DFT results

[r²SCAN+rVV10] bare GaAs(110), etch step SOCl2(g) → Cl (on 1 Ga) + SOCl (on 1 As) (SOCl2 breaking its S-Cl bond), 1.35 nm² cell: Cl-S distance at the transition state (a bond that the reaction breaks) = 2.25 Å